Calculated properties

At the transition-state theory on r²SCAN-D4//PBE0-D3(BJ) level, the gas-phase reaction Zr(NEt2)4 + HF → ZrF(NEt2)3 + HNEt2 (remark: not checked against measurements; the reactants first form a complex; the barrier from the reactants' complex may be much higher) shows a log10 of the rate per molecule in s⁻¹ under 100 Pa of the co-reactant (300 °C) of 6.8 and a log10 of the rate per molecule in s⁻¹ under 100 Pa of the co-reactant (400 °C) of 6.0.